Q: What does r2SCAN+rVV10 on rescaled PBEsol geometries give for a large monolayer island on the (111) surface of NiSi2 (fluorite structure, unreconstructed, Wulff shape at 0 K from the A step (close-packed, with a square microfacet), the B step (close-packed, with a triangular microfacet) and the open step along [11-2]) (remark: this method missed its lab check; not converged with the slab's thickness or the k-mesh)?
A: The ratio of the island's greatest width to its least is 1.15, the share of the island's perimeter (taken by the A step) is 0.0 %, the share of the island's perimeter (taken by the B step) is 97 % and the share of the island's perimeter (taken by the open step along [11-2]) is 3 %.